Simulation summary

formula & method & n-type barrier height φ$_{Bn}$ [eV] & depth of the Fermi level E$_F$ inside the slab's energy bands [eV] & log10 of the p-type specific contact resistance [Ω cm²] \\
\hline
B-type NiSi$_2$ on Si with Pt first and 1/3 Al in layer 2 at a doping concentration of 3 × 10²⁰ cm⁻³ & VASP (PBE) & 0.619 & 0.041 & -9.20 \\